We ran harmonic transition-state theory on r2SCAN+rVV10//rev-vdW-DF2 on the reaction Ni(EtCp)2* → Ni(cyclo[C(CHCH3)CHCHCHCH])(EtCp)* + H* on Ni/Si-terminated NiSi(010) (axes b < a < c) (remark: the same calculation in rev-vdW-DF2 missed its lab check on barriers; an adsorbate's ring lies on the surface, and has nearly left its metal) and found that its log10 of the backward rate constant in site⁻¹ s⁻¹ at 300 °C and unit coverages is -8.6.
When an O atom (bonded to 3 In and 1 Zn; 3.67 Å from the defect) at an O vacancy with one H 4.2 Å away (charge -1; as H on metal; the missing O was bonded to 1 In and 2 Ga; the metals nearest to the vacant site are Zn at 1.7 Å, In at 1.8 Å, In at 2.3 Å, In at 2.4 Å and Ga at 3.5 Å) in amorphous In-Ga-Zn-O (In:Ga:Zn = 4:1:1) is calculated with r2SCAN (remark: not checked against measurements; a learned potential made the glass; metals trap two of the electrons, and in HSE06 such forms are almost never as stable as charge +1; without the cell's charged background, about 0.2 eV higher per unit of positive charge; with the core hole its sign may differ), the O 1s binding energy shift in the initial-state approximation, relative to the O mean in the pristine film is 0.53 eV and the ΔEB(O 1s, initial state) with respect to the same site in the defect-free cell is -0.14 eV.
We ran PBEsol on an Ag interstitial in cubic yttrium(III) oxide in Ia-3 (minimum-energy geometry along the jump path) (remark: a rival form or path lies close; not checked against measurements) and found that its minimum eigenvalue of the elastic dipole tensor P(q = +1), electron chemical potential at the VBM (positive for a defect that expands the host) is 8.3 eV, its intermediate principal value of the elastic dipole tensor (positive = expansive) for charge state +1, Fermi level at the VBM is 12.5 eV and its largest principal value of the elastic dipole tensor in charge state +1 with the Fermi level at the VBM (positive for lattice expansion) is 12.5 eV.
When gaseous RuO(CH3CH(CH3)O)F3 is calculated with PW6B95-D3(BJ)//ωB97X-D3(BJ), the spin-splitting energy E(S = 1) − E(S = 0) is 23.3 kJ/mol.
When CH3O on CH2CHCHCH2-precovered Mo(110) (1.8 CH2CHCHCH2/nm²) (slab cell with a surface area of 1.12 nm²) is calculated with rev-vdW-DF2 (remark: this method missed its lab check on clean surfaces; the layer has a lower arrangement that the search missed), the reaction energy to form it from the gases CH4, H2O and H2 is -0.39 eV and the shift in adsorption energy vs. the clean surface (positive if weaker) is 0.15 eV.
We ran r2SCAN on an O atom (bonded to 4 Zn; 2.82 Å from the defect) at an O vacancy (charge +2; the missing O was bonded to 4 Zn; nearest metals Zn at 1.6 Å, Zn at 1.9 Å, Zn at 2.2 Å, Zn at 2.5 Å and Zn at 3.1 Å) in amorphous GaZnO_x (Ga/Zn = 1/5) (remark: such values missed their lab check; a learned potential made the glass; includes a lasting rearrangement of the glass) and found that its ¹⁷O quadrupole coupling constant (C_Q) is 3.40 MHz and its asymmetry ηQ of the quadrupole coupling tensor is 0.77.
We ran a mean-field microkinetic model on RPBE//rev-vdW-DF2 (worse than guessing on published processes) on a thermal TiF4–SiH3Cl ALD cycle for TiSi2 on the Si/Ti-terminated (131) face of C54-TiSi2 (a < b < c) (doses: 10 Pa for 2 s then 100 Pa for 10 s, with 5 s purges) (remark: this model missed its lab check; some by-products' volatility is assumed; saturation is unsure, as dense layers rebuild the surface; self-limited growth) and found that its net Si growth per cycle at 400 °C is 5.0 atoms/nm² and its net Ti growth per cycle at 400 °C is 2.5 atoms/nm².
When the aqueous cleavage of the B-O bond of B(OH)2-OSi(OH)3 (a cluster model of borosilicate glass) by HF2⁻ (no further explicit waters, etchant at 1 mol/L, associative path) is calculated with ωB97M-V/SMD//B3LYP-D4 (remark: this method missed its lab check; with so few waters the barrier may be far off), the gas-phase electronic contribution to the activation free energy at 25 °C is 94.7 kJ/mol, the continuum solvation term of the activation Gibbs energy ΔG‡ at 25 °C is -31.1 kJ/mol, the zero-point component ΔE_ZPE of the Gibbs activation energy at 25 °C is -6.1 kJ/mol, the thermal enthalpy contribution to ΔG‡ at 25 °C is 1.2 kJ/mol and the contribution of the entropy of activation to ΔG‡ at 25 °C (−TΔS‡) is -3.2 kJ/mol.
When a C atom (in C6H18N3Sn; bonded to 3 H and N; one of 6 alike) of reacted Sn(NMe2)4 (split into C6H18N3Sn (on Al) and C2H6N (on Al)) on Al(111) (clean surface) (0.91 nm⁻² coverage) is calculated with PBEsol ΔSCF on r2SCAN+rVV10 geometries (remark: its lab check passed, but had no case like this; other products may be lower), the C 1s core-level binding energy relative to EF (calibrated against one experimental peak) is 285.40 eV.
We ran r2SCAN on an O atom (bonded to 2 In and 1 Ga; 2.95 Å from the defect) at interstitial H (charge -1; as H on metal; nearest metals In at 1.8 Å, In at 2.3 Å, In at 2.7 Å, In at 3.0 Å and Ga at 3.2 Å) in amorphous In-Ga-Zn-O (In:Ga:Zn = 3:1:1) (remark: not checked against measurements; a learned potential made the glass; usually not the lowest form at this charge; without the cell's charged background, about 0.2 eV higher per unit of positive charge; with the core hole its sign may differ) and found that its O 1s binding energy shift in the initial-state approximation, relative to the O mean in the pristine film is -0.49 eV and its ΔEB(O 1s, initial state) with respect to the same site in the defect-free cell is -0.22 eV.
We ran rev-vdW-DF2 on Ni(CH3CH(CH2)CH3)Cl adsorbed on Al-terminated NiAl(100) and found that its intra-adsorbate Ni–Cl bond length is 2.37 Å.
We ran r2SCAN+rVV10 on the band of the antisymmetric Ge-Si stretch of SiH2 bonded to two Ge (one mode per cell) at the reacting site before the step SiH2* → Si* + H2(g) (bridging the two atoms of one dimer (Ge and Ge)) on Si(001)-2×1 with the top layer replaced by Ge, H-covered elsewhere (2.4 nm² per periodic cell) (remark: less sure, as it couples to atoms that were held) and found that its harmonic frequency is 329 cm^-1 and its harmonic wavenumber after deuteration (H → D) is 319 cm^-1.